Compound; Space group; System; Theory; Result
NaLiLa2Sn4O12; Pm, no. 6; -; PBEsol; formation energy -2.25 eV per atom
cobalt aluminide; R-3m, no. 166; +1% biaxial strain in the (0001) plane; MACE-MPA-0 (machine-learned potential); volume 12.4 Å³ per atom